ScZr2Fe (space group Pnma) was studied in r2SCAN+rVV10, where its ΔHf equals 0.05 eV per atom. Within BEEF-vdW, a Bi-on-Sb substitution in permingeatite (Cu3SbSe4) (1 in 4) is found to have a density of states within about 0.4 eV of the Fermi energy of 0.511 states/eV per atom. Na3Ba3SbBi2 (space group P-62m) was studied in MACE-MPA-0 (machine-learned potential), where its modulus of rigidity (Hill average) equals 13.59 GPa, its Hill Young's modulus EH equals 34.08 GPa, its single-crystal elastic constant C11 equals 37.64 GPa, its single-crystal elastic constant C12 equals 14.96 GPa, its single-crystal elastic constant C13 equals 14.33 GPa and its single-crystal elastic constant C33 equals 46.38 GPa. Within DFT-HSE06, a neutral Ta-on-Ti antisite defect (site 3 of 3) in Ti3Ta4SiC4 (space group P3m1) (48-atom cell, from the pure elements) (remark: doubtful: it includes the strain energy of another functional's geometry) is found to have a defect formation energy of 0.62 eV. Within DFT-r2SCAN, a (10-10) slab of ZrOsAs (space group P-62m) (17.0 Å film) is found to have a mean nearest-neighbour distance of 2.575 Å, a film thickness measured between the outermost atomic centers of 15.68 Å and a minimum nearest-neighbour distance of 2.455 Å. Within HSE06+D3(BJ), ordered ZrTe1.25S0.75 (space group Cm) is found to have a density of states within about 0.4 eV of the Fermi energy of 0.144 states/eV per atom. An Au-on-Cu substitution in ordered CuGa0.5Al1.5 (space group P-4m2) (1 in 8) was studied in DFT-PBEsol, where its density of states within about 0.4 eV of the Fermi energy equals 0.285 states/eV per atom. Within rev-vdW-DF2, ordered PtS1.5Se0.5 (space group C2/m) (remark: doubtful) is found to have a me* of 0.60 mₑ. Within DFT-PBEsol, a (100) slab of Ag5Al3 (space group C2/m) (9.2 Å film) is found to have a density of states within about 0.2 eV of the Fermi energy of 0.338 states/eV per atom. Within r2SCAN+D3(BJ), a Mg-on-Na substitution (6-fold site) in Fr2Na3I5 (space group C2/m) (1 in 9) is found to have a total spin moment ms of the cell of 1 Bohr magnetons and a largest atomic spin magnetic moment of 0.564 Bohr magnetons. Within DFT-PBEsol, a neutral Co vacancy (10-fold site) in ThCo9Si2 (space group I41/amd) (24-atom cell) is found to have a density of states within about 0.4 eV of the Fermi energy of 1.257 states/eV per atom, a spin polarization near the Fermi level of -37.86 %, a total spin moment ms of the cell of 14.55 Bohr magnetons and a largest atomic spin magnetic moment of 1.207 Bohr magnetons. A (001) slab of Pd5AuIn6 (space group P2/m) (20.9 Å film) was studied in DFT-HSE06 (remark: doubtful: it includes the strain energy of another functional's geometry), where its γ_surf equals 0.79 J m⁻².